DFT results

rigid-ion Morse (force field) run on delafossite CuAlO2 (space group R-3m), (11-20)-oriented surface, 8.5 Å film finished: surface energy γ = 1.47 J/m2